Calculated properties

* ordered SnNi2Se0.5S2.5 (Cm, No. 8): rev-vdW-DF2 (remark: doubtful: it includes the strain energy of another functional's geometry) energy of mixing from SnNi2Se3 and SnNi2S3 in the P-3m1 structure 2.349 meV/atom